Compound	Case	Theory	Remark	log10 of the per-collision reaction probability at 100 °C in the high-pressure limit	log10 of the per-collision reaction probability at 200 °C in the high-pressure limit	log10 of the per-collision reaction probability at 300 °C in the high-pressure limit	log10 of the per-collision reaction probability at 400 °C in the high-pressure limit
protolytic elimination of HBr from SiBr₄ + CH₃CH₂OH to form SiBr₃OCH₂CH₃ in the gas phase	-	transition-state theory with Eckart tunneling on ωB97M-V//ωB97X-D3(BJ)	this method missed its lab check on rates; part of the path wasn't followed, so the barrier may be higher	-12.7	-11.3	-10.3	-9.6
gas-phase protonolysis AlH(CH₃)₂ + (CH₃)₃CNH₂ → AlH((CH₃)₃CNH)(CH₃) + CH₄	-	transition-state theory with Eckart tunneling on ωB97M-V//ωB97X-D3(BJ)	this method missed its lab check on rates	-7.9	-7.6	-7.3	-7.1
gas-phase silylation Cu(dmap)2 + SiHCl3 → Cu(SiCl3)(dmap) + Hdmap	Hdmap: 1-dimethylamino-2-propanol, dmap: 1-dimethylamino-2-propoxide	transition-state theory with Eckart tunneling on ωB97M-V//ωB97X-D3(BJ)	not checked against measurements	-9.9	-9.2	-8.8	-8.5
Ir(acac)(CO)₂(g) + CH₃SH(g) → Ir(CH₃S)(CO)₂(g) + Hacac(g)	Hacac: acetylacetone (enol), acac: acetylacetonate	transition-state theory with Eckart tunneling on ωB97M-V//ωB97X-D3(BJ)	this method missed its lab check on rates; in ωB97M-V at 300 °C it's limited by the products' separation, so only an upper bound; part of the path wasn't followed, so the barrier may be higher	-12.8	-9.9	-8.3	-7.5